With r2SCAN, we obtain for Ta3C2N [No. 166] an E_f of -0.87 eV/atom.